DFT results

the first-order saddle point on the gas-phase ligand-exchange pathway from BBr3 + TiCl4 to BBr2Cl + TiBrCl3 (2-step reaction in the singlet state, step 1) was studied in ωB97X-D3(BJ), where its boron–bromine distance for the bond that the reaction cleaves equals 1.97 angstrom, its Mayer bond order of the reaction's scissile B–Br bond equals 1.06, its titanium–chlorine distance for the bond that the reaction cleaves equals 2.27 angstrom, its Mayer bond order of the reaction's scissile Ti–Cl bond equals 0.90, its r(B–Cl) for the bond made in the reaction equals 2.37 angstrom and its Mayer bond order for the boron–chlorine bond established in the course of the reaction equals 0.38.

the homogeneous gas-phase protolytic reaction between BBr(OH)2 and H2O producing B(OH)3 and HBr was studied in ωB97X-D3(BJ), where its length of the reacting B–Br bond in the first reactant equals 1.96 angstrom, its Mayer bond order of the reacting B-Br bond in the first reactant equals 1.19, its first reactant's Hirshfeld charge on boron equals 0.26 e, its R_H–O (reacting bond in reactant 2) equals 0.96 angstrom and its Mayer bond order of the reacting H-O bond in the second reactant equals 1.00.

the initial complex formed between BBr2NH2 and NH3 in the gas phase before protolytic cleavage to BBr(NH2)2 and HBr (singlet state) was studied in ωB97X-D3(BJ), where its boron–bromine distance for the bond that the reaction cleaves equals 2.02 angstrom, its Mayer bond order of the reaction's scissile B–Br bond equals 1.13, its hydrogen–nitrogen distance for the bond that the reaction cleaves equals 1.02 angstrom, its Mayer bond order of the reaction's scissile H–N bond equals 0.94, its r(B–N) for the bond made in the reaction equals 1.64 angstrom and its Mayer bond order for the boron–nitrogen bond established in the course of the reaction equals 0.77.